Relaxed structures from a DFT study of the In vacancy at the In core of the Lomer edge dislocation in InP (F-43m)

They can include metastable forms and reference structures, such as a clean host or a free molecule. Learned potentials proposed many of the starting structures, and made any amorphous part.

The defect in the dipole's cell (In279P280, net moment 1 μB), relaxed in r2SCAN:
559
Lattice="20.6708 -20.9767 -2.0937 20.6722 20.9767 2.0832 0 0 16.707" pbc="T T T"
In 5.76 -0.82 -0.051
In 20.704 -18.767 -0.009
P 22.86 -17.265 -0.011
P 18.73 -17.211 -0.006
In 21.265 -12.78 -0.005
In 25.408 -12.837 -0.012
In 17.21 -12.648 0.001
In 13.133 -12.449 0.001
P 27.556 -11.363 -0.008
P 23.359 -11.282 -0.007
P 19.285 -11.204 -0.002
P 11.022 -11.098 0.007
P 15.233 -11.098 0.009
In 8.934 -6.926 0
In 13.087 -6.907 0
In 17.176 -6.821 -0.005
In 21.193 -6.74 -0.004
In 25.352 -6.74 -0.006
In 29.579 -6.656 -0.006
In 33.803 -6.654 -0.006
P 11 -5.537 0.014
P 6.971 -5.375 -0.035
P 15.096 -5.415 -0.009
P 19.116 -5.221 -0.007
P 23.23 -5.226 -0.006
P 27.41 -5.178 -0.007
P 35.97 -5.177 -0.008
P 31.69 -5.063 -0.007
In 12.389 -1.199 -0.011
In 1.578 -0.767 -0.007
In 16.312 -0.834 -0.007
In 20.472 -0.764 -0.005
In 24.683 -0.736 -0.006
In 38.705 -0.735 -0.012
In 28.965 -0.649 -0.007
In 34.421 -0.648 -0.009
P 9.066 -2.492 1.991
In 8.497 1.961 1.962
P 20.231 -20.209 2.083
In 23.128 -15.797 2.083
In 19.007 -15.747 2.085
P 21.116 -14.256 2.084
P 25.3 -14.347 2.082
P 17.121 -14.083 2.088
In 19.29 -9.75 2.084
In 23.366 -9.775 2.081
In 27.547 -9.812 2.081
In 11.02 -9.683 2.088
In 15.208 -9.68 2.09
P 8.918 -8.315 2.097
P 13.112 -8.301 2.095
P 25.45 -8.264 2.081
P 17.264 -8.243 2.085
P 21.315 -8.225 2.082
P 29.618 -8.213 2.081
In 10.992 -4.077 2.071
In 7.079 -3.97 2.072
In 14.97 -3.994 2.08
In 18.89 -3.758 2.083
In 23.012 -3.74 2.082
In 27.259 -3.665 2.081
In 36.128 -3.662 2.079
In 31.693 -3.512 2.08
P 12.959 -2.552 2.076
P 16.784 -2.267 2.082
P 5.267 -2.241 2.064
P 20.878 -2.219 2.083
P 25.044 -2.208 2.082
P 38.343 -2.206 2.077
P 29.362 -2.118 2.081
P 34.023 -2.116 2.079
In 13.534 2.011 2.075
In 4.206 2.168 2.076
In 17.833 2.185 2.082
In 22.012 2.214 2.083
In 26.103 2.25 2.082
In 37.285 2.25 2.079
In 29.918 2.757 2.081
In 33.471 2.759 2.08
P 11.026 3.195 2.064
P 6.464 3.578 2.061
P 15.585 3.609 2.081
P 19.858 3.72 2.084
P 23.987 3.766 2.083
P 27.811 4.07 2.081
P 35.578 4.072 2.08
P 31.694 4.472 2.081
In 8.945 7.988 2.08
In 13.107 8.009 2.091
In 17.319 8.169 2.084
In 21.458 8.207 2.086
In 25.508 8.329 2.085
In 29.584 8.527 2.086
P 11.02 9.597 2.086
P 15.166 9.632 2.089
P 19.369 9.711 2.087
P 23.439 9.781 2.09
P 27.485 9.877 2.089
In 17.363 14.245 2.087
In 21.509 14.223 2.095
In 25.559 14.184 2.07
P 23.581 15.732 2.108
P 19.483 15.752 2.085
In 20.705 -18.768 4.175
P 22.86 -17.265 4.176
P 18.731 -17.214 4.173
In 21.262 -12.777 4.172
In 25.407 -12.836 4.175
In 17.206 -12.642 4.173
In 13.13 -12.446 4.174
P 27.556 -11.362 4.17
P 23.357 -11.28 4.171
P 19.282 -11.199 4.173
P 11.022 -11.09 4.174
P 15.228 -11.091 4.173
In 8.947 -6.89 4.175
In 13.067 -6.873 4.173
In 17.174 -6.817 4.172
In 21.195 -6.741 4.168
In 25.355 -6.741 4.168
In 29.581 -6.657 4.168
In 33.806 -6.653 4.167
P 10.998 -5.475 4.174
P 6.95 -5.38 4.175
P 15.098 -5.409 4.173
P 19.12 -5.223 4.17
P 23.234 -5.228 4.17
P 27.413 -5.179 4.169
P 35.974 -5.176 4.167
P 31.692 -5.063 4.168
In 9.638 -1.206 4.174
In 12.381 -1.208 4.175
In 1.572 -0.763 4.176
In 5.737 -0.835 4.175
In 16.313 -0.834 4.172
In 20.473 -0.765 4.171
In 24.684 -0.737 4.17
In 38.704 -0.736 4.167
In 28.966 -0.65 4.169
In 34.422 -0.649 4.168
P 7.938 0.647 4.174
P 14.103 0.627 4.173
P 3.754 0.737 4.176
P 18.29 0.741 4.172
P 22.484 0.767 4.171
P 26.699 0.826 4.17
P 36.689 0.827 4.167
P 30.578 1.374 4.168
P 32.811 1.375 4.168
In 11.017 4.772 4.174
In 6.674 5.053 4.174
In 15.387 5.099 4.173
In 19.594 5.195 4.174
In 23.713 5.232 4.172
In 27.698 5.504 4.171
In 35.694 5.505 4.17
In 31.695 5.824 4.17
P 8.923 6.422 4.174
P 13.119 6.432 4.174
P 17.434 6.66 4.173
P 21.609 6.73 4.175
P 25.599 6.893 4.172
P 29.59 7.133 4.173
P 33.8 7.134 4.172
In 11.02 11.16 4.174
In 15.174 11.183 4.174
In 19.354 11.213 4.177
In 23.441 11.245 4.17
In 27.497 11.286 4.176
P 17.271 12.724 4.174
P 13.093 12.766 4.174
P 21.404 12.753 4.183
P 25.467 12.757 4.164
In 19.708 17.243 4.17
In 23.835 17.235 4.167
P 21.84 18.763 4.168
P 20.235 -20.213 6.264
In 23.131 -15.793 6.268
In 19.007 -15.746 6.261
P 21.116 -14.255 6.26
P 25.303 -14.342 6.271
P 17.12 -14.083 6.258
In 23.359 -9.763 6.253
In 27.548 -9.806 6.256
In 11.019 -9.682 6.26
In 15.206 -9.679 6.256
In 19.286 -9.748 6.259
P 8.918 -8.313 6.253
P 13.11 -8.3 6.252
P 25.449 -8.26 6.257
P 17.261 -8.24 6.261
P 21.308 -8.218 6.257
P 29.619 -8.21 6.256
In 10.992 -4.077 6.278
In 7.079 -3.97 6.277
In 14.97 -3.994 6.267
In 18.891 -3.76 6.259
In 23.012 -3.741 6.258
In 27.259 -3.666 6.257
In 36.128 -3.663 6.256
In 31.693 -3.513 6.257
P 12.959 -2.552 6.273
P 16.785 -2.268 6.262
P 5.267 -2.241 6.285
P 20.878 -2.22 6.26
P 25.043 -2.209 6.259
P 38.343 -2.207 6.256
P 29.362 -2.118 6.258
P 34.023 -2.117 6.256
In 13.534 2.01 6.271
In 4.207 2.168 6.276
In 17.832 2.184 6.262
In 22.011 2.212 6.26
In 26.102 2.248 6.259
In 37.286 2.248 6.256
In 29.918 2.754 6.258
In 33.471 2.756 6.258
P 11.026 3.195 6.283
P 6.464 3.578 6.287
P 15.585 3.608 6.265
P 19.857 3.718 6.261
P 23.987 3.764 6.26
P 27.811 4.067 6.258
P 35.578 4.069 6.257
P 31.694 4.469 6.258
In 8.944 7.988 6.268
In 13.107 8.009 6.256
In 17.319 8.166 6.262
In 21.466 8.214 6.26
In 25.509 8.329 6.259
In 29.587 8.53 6.258
P 11.02 9.596 6.262
P 15.167 9.631 6.259
P 19.369 9.707 6.261
P 23.448 9.793 6.259
P 27.485 9.877 6.259
In 17.368 14.246 6.26
In 25.549 14.179 6.258
In 21.529 14.251 6.259
P 19.487 15.758 6.26
P 23.604 15.772 6.259
P 9.066 -2.492 6.358
In 8.498 1.962 6.384
P 18.729 -17.212 8.349
In 21.259 -12.774 8.346
In 25.393 -12.801 8.338
In 17.207 -12.647 8.344
In 13.131 -12.449 8.346
P 27.557 -11.353 8.345
P 23.342 -11.26 8.342
P 19.279 -11.199 8.346
P 11.021 -11.097 8.341
P 15.23 -11.097 8.337
In 8.934 -6.926 8.35
In 13.086 -6.906 8.348
In 21.192 -6.739 8.348
In 25.351 -6.74 8.346
In 29.579 -6.656 8.345
In 33.804 -6.653 8.343
P 10.999 -5.535 8.336
P 23.23 -5.225 8.348
P 27.41 -5.178 8.346
P 35.971 -5.177 8.344
P 31.69 -5.063 8.345
In 20.471 -0.765 8.348
In 24.682 -0.737 8.347
In 28.965 -0.65 8.346
In 38.705 -0.736 8.346
In 34.421 -0.65 8.345
P 22.483 0.766 8.348
P 26.698 0.825 8.348
P 36.689 0.826 8.345
P 30.577 1.373 8.346
P 32.811 1.374 8.346
In 19.596 5.194 8.35
In 23.714 5.231 8.348
In 27.698 5.504 8.345
In 35.693 5.505 8.344
In 31.695 5.824 8.345
P 13.141 6.458 8.349
P 21.61 6.73 8.346
P 25.599 6.893 8.346
P 29.59 7.133 8.344
P 33.8 7.134 8.342
In 11.022 11.165 8.348
In 15.175 11.187 8.344
In 19.357 11.216 8.342
In 23.443 11.246 8.348
In 27.497 11.287 8.341
P 17.272 12.726 8.346
P 13.094 12.769 8.348
P 21.406 12.755 8.336
In 20.705 -18.766 8.354
P 22.86 -17.268 8.355
In 17.175 -6.82 8.352
P 6.972 -5.374 8.386
P 15.095 -5.414 8.357
P 19.115 -5.221 8.351
In 12.389 -1.201 8.36
In 1.579 -0.768 8.36
In 5.76 -0.82 8.401
In 16.312 -0.835 8.352
P 14.11 0.632 8.37
P 3.761 0.733 8.369
P 18.29 0.739 8.351
In 11.049 4.809 8.359
In 6.677 5.049 8.393
In 15.391 5.096 8.358
P 8.928 6.426 8.361
P 17.436 6.659 8.353
P 25.468 12.759 8.353
In 19.708 17.242 8.35
In 23.835 17.235 8.351
P 21.839 18.762 8.35
In 9.653 -1.139 8.504
P 7.944 0.692 8.642
P 20.233 -20.219 10.437
In 23.116 -15.783 10.436
In 18.999 -15.743 10.436
P 25.254 -14.283 10.435
P 21.103 -14.247 10.436
P 17.114 -14.078 10.435
In 19.294 -9.755 10.436
In 23.362 -9.763 10.435
In 27.547 -9.804 10.435
In 11.022 -9.702 10.434
In 15.224 -9.704 10.43
P 8.92 -8.339 10.432
P 13.124 -8.337 10.42
P 17.268 -8.251 10.434
P 25.449 -8.259 10.435
P 21.311 -8.219 10.436
P 29.619 -8.209 10.434
In 18.876 -3.756 10.44
In 23.002 -3.739 10.437
In 27.254 -3.665 10.435
In 36.123 -3.664 10.433
In 31.689 -3.513 10.434
P 12.931 -2.589 10.438
P 5.203 -2.318 10.421
P 16.761 -2.264 10.449
P 20.864 -2.218 10.439
P 25.035 -2.208 10.437
P 38.337 -2.209 10.433
P 29.357 -2.118 10.436
P 34.019 -2.118 10.434
In 17.833 2.185 10.44
In 22.011 2.212 10.437
In 26.102 2.249 10.436
In 37.285 2.249 10.433
In 29.917 2.757 10.433
In 33.47 2.756 10.435
P 19.859 3.717 10.439
P 23.986 3.764 10.437
P 27.81 4.07 10.435
P 35.577 4.07 10.433
P 31.693 4.471 10.434
In 8.949 7.998 10.448
In 13.117 8.034 10.429
In 17.326 8.177 10.434
In 21.461 8.209 10.432
In 25.51 8.329 10.432
In 29.584 8.527 10.43
P 11.023 9.608 10.438
P 15.177 9.645 10.433
P 19.375 9.717 10.433
P 23.442 9.783 10.428
P 27.485 9.878 10.428
In 17.362 14.244 10.436
In 21.51 14.224 10.425
In 25.56 14.185 10.448
P 23.581 15.732 10.411
P 19.482 15.752 10.436
In 11.04 -4.199 10.453
In 7.061 -3.973 10.504
In 14.971 -4.012 10.459
In 13.522 2.037 10.457
In 4.217 2.174 10.465
P 11.107 3.263 10.458
P 6.471 3.566 10.499
P 15.593 3.603 10.452
P 9.15 -2.556 10.691
In 8.596 2.032 10.964
In 20.704 -18.765 12.52
P 22.86 -17.267 12.517
P 18.728 -17.211 12.524
In 21.26 -12.774 12.526
In 25.393 -12.801 12.532
In 17.207 -12.647 12.526
In 13.133 -12.45 12.527
P 27.557 -11.353 12.524
P 23.342 -11.26 12.529
P 19.28 -11.199 12.527
P 11.023 -11.097 12.528
P 15.231 -11.096 12.527
In 8.944 -6.953 12.529
In 13.119 -6.971 12.527
In 17.194 -6.837 12.527
In 21.197 -6.742 12.526
In 25.352 -6.74 12.525
In 29.579 -6.656 12.524
In 33.802 -6.654 12.523
P 11.039 -5.608 12.528
P 6.932 -5.465 12.529
P 15.105 -5.449 12.528
P 19.12 -5.223 12.526
P 23.232 -5.225 12.525
P 27.41 -5.178 12.524
P 35.968 -5.176 12.522
P 31.689 -5.063 12.523
In 12.189 -1.367 12.53
P 9.48 -1.342 12.532
In 5.735 -0.942 12.528
In 1.58 -0.773 12.53
In 16.203 -0.828 12.526
In 20.432 -0.764 12.526
In 24.667 -0.736 12.524
In 38.701 -0.737 12.521
In 28.959 -0.648 12.523
In 34.418 -0.649 12.522
P 13.901 0.547 12.527
P 3.777 0.702 12.529
P 18.22 0.721 12.525
P 22.455 0.761 12.525
P 26.687 0.824 12.524
P 36.685 0.826 12.521
P 30.572 1.375 12.523
P 32.807 1.374 12.523
In 11.105 4.857 12.528
In 6.608 5.128 12.529
In 15.409 5.116 12.526
In 19.602 5.198 12.525
In 23.716 5.234 12.524
In 27.699 5.506 12.522
In 35.69 5.507 12.521
In 31.694 5.826 12.521
P 8.925 6.43 12.528
P 13.171 6.497 12.527
P 17.451 6.674 12.525
P 21.614 6.734 12.523
P 25.601 6.897 12.522
P 29.59 7.137 12.521
P 33.798 7.138 12.52
In 11.023 11.167 12.528
In 15.173 11.188 12.526
In 19.352 11.215 12.524
In 23.423 11.227 12.518
In 27.492 11.273 12.521
P 17.269 12.726 12.526
P 25.45 12.728 12.514
P 13.094 12.771 12.527
P 21.401 12.754 12.52
In 19.698 17.237 12.526
In 23.789 17.169 12.505
P 21.834 18.748 12.527
In 8.598 2.029 14.085
P 9.151 -2.561 14.369
P 20.235 -20.212 14.609
In 23.131 -15.793 14.604
In 19.005 -15.744 14.612
P 21.116 -14.255 14.612
P 25.303 -14.343 14.598
P 17.119 -14.079 14.616
In 19.295 -9.755 14.618
In 23.362 -9.764 14.619
In 27.548 -9.807 14.613
In 11.023 -9.703 14.622
In 15.225 -9.704 14.624
P 8.92 -8.339 14.625
P 13.125 -8.338 14.634
P 17.269 -8.252 14.619
P 25.45 -8.261 14.614
P 21.312 -8.22 14.617
P 29.619 -8.21 14.613
In 11.041 -4.202 14.604
In 7.06 -3.974 14.554
In 14.972 -4.012 14.596
In 18.877 -3.756 14.612
In 23.002 -3.738 14.613
In 27.254 -3.664 14.612
In 36.122 -3.664 14.611
In 31.689 -3.512 14.611
P 12.932 -2.59 14.62
P 5.203 -2.318 14.636
P 16.762 -2.264 14.604
P 20.864 -2.217 14.612
P 25.035 -2.208 14.612
P 38.337 -2.209 14.609
P 29.357 -2.117 14.611
P 34.019 -2.117 14.611
In 13.523 2.04 14.596
In 4.217 2.175 14.594
In 17.834 2.186 14.611
In 22.012 2.214 14.613
In 26.102 2.251 14.613
In 37.284 2.25 14.608
In 29.917 2.759 14.612
In 33.469 2.758 14.61
P 11.109 3.264 14.597
P 6.472 3.564 14.557
P 15.594 3.604 14.601
P 19.859 3.718 14.611
P 23.986 3.766 14.612
P 27.81 4.071 14.612
P 35.576 4.072 14.61
P 31.693 4.473 14.611
In 8.949 7.998 14.608
In 13.117 8.034 14.625
In 17.325 8.177 14.617
In 21.461 8.209 14.614
In 25.507 8.328 14.612
In 29.585 8.527 14.612
P 11.023 9.608 14.617
P 15.176 9.645 14.619
P 19.374 9.716 14.615
P 23.44 9.784 14.613
P 27.484 9.875 14.612
In 25.512 14.131 14.612
In 17.358 14.242 14.616
In 21.504 14.224 14.614
P 23.576 15.731 14.613
P 19.476 15.75 14.615
P 7.943 0.692 16.411
In 9.652 -1.139 16.553
P 14.109 0.633 16.683
P 3.761 0.734 16.69
P 18.29 0.74 16.7
P 22.483 0.768 16.701
P 26.698 0.827 16.701
P 36.689 0.828 16.697
P 30.577 1.375 16.699
P 32.811 1.377 16.699
In 11.05 4.809 16.695
In 6.678 5.047 16.662
In 15.392 5.098 16.696
In 19.596 5.194 16.7
In 23.714 5.233 16.702
In 27.698 5.507 16.701
In 35.693 5.507 16.699
In 31.696 5.827 16.7
P 8.928 6.426 16.695
P 13.141 6.459 16.706
P 17.437 6.661 16.7
P 21.609 6.731 16.702
P 25.599 6.896 16.702
P 29.59 7.137 16.702
P 33.8 7.137 16.701
In 11.021 11.164 16.707
In 15.172 11.186 16.71
In 19.352 11.215 16.706
In 23.423 11.226 16.708
In 27.492 11.273 16.704
P 17.268 12.725 16.707
P 25.45 12.727 16.71
P 13.092 12.769 16.706
P 21.4 12.753 16.707
In 19.699 17.238 16.702
In 23.789 17.169 16.721
P 21.834 18.749 16.7
